Simulation summary

Formula  Space group  System  Theory  Remark  Substitution energy [eV]
AcNa2SbTe4  P2/m  substitutional selenium impurity at the tellurium site (next to 1 Ac, 3 Na and 2 Sb), 1 in every 16 substituted  HSE06  doubtful: it includes the strain energy of another functional's geometry  -0.30